First-principles data

With ωB97X-D3(BJ), we obtain for the gas-phase reaction WOF3I + HI → WOF2I2 + HF a new W–I bond length in the first product of 2.62 Å, a Mayer bond order of the new W-I bond in the first product of 1.09, a Hirshfeld stockholder charge on the first product's tungsten atom of 0.71 e, a length of the newly formed H–F bond in the second product of 0.93 Å and a BO_Mayer(H–F) of the new bond in product 2 of 0.97.